First-principles data

- SnSiGe2S4Se4 [Pm]: r2SCAN meta-GGA density of electronic states g(E) within roughly 0.4 eV on either side of the Fermi level 0.104 states/eV per atom
- Ge5Si7 [P3m1]: GFN1-xTB (tight binding) bulk modulus 78 GPa
- ordered Mg0.5Zn0.5O [I41/amd]: optB88-vdW calculated largest energy gap near the Fermi level 2.115 eV, calculated occupied-unoccupied gap 2.115 eV [lab value: Mg0.5Zn0.5O (alloy): band gap = 4.5 eV (film, metastable solid solution)]
- InAl4P3As2 [Cm], neutral antisite Al on the As sublattice (Al_As) (site 1 of 2), supercell size: 30 atoms: r2SCAN meta-GGA (remark: doubtful: the moment doesn't fit the electron count, so bands are partly filled on this k-mesh) net spin magnetisation per cell 1.554 μ_B, largest local magnetic moment (spin contribution) 0.140 μ_B